Calculations on the (010) surface of Ca3MnO4 (C2/m) (6.6 Å film) with DFT (PBEsol) yield a surface energy of 1.26 J m-2.